{"formula": "Ga1 In3 Lu4", "sg": "P4/mmm, tetragonal", "xc": "PET-OMAD-S (machine-learned potential)", "bulk modulus [GPa]": 67}
{"formula": "Br6 Ga1 K1", "sg": "P1, triclinic", "case": "in the unit cell of RbGaBr6", "xc": "PBEsol", "bulk modulus [GPa]": 4}